Computed values

When a C atom (in a molecule with no bond to the surface; bonded to 2 C; one of 2 alike) of intact adsorbed 3-hexyne on amorphous HfO2 surface at a coverage of 6.7 OH per nm² (at a coverage of 0.84/nm²) is calculated with r²SCAN ΔSCF on r²SCAN+rVV10 geometries (remark: its lab check passed, but had no case like this; one small patch, and a learned potential made the glass), the C 1s binding energy (referenced to the vacuum level of the adsorbate-free surface, calibrated to one measured line) is 289.12 eV.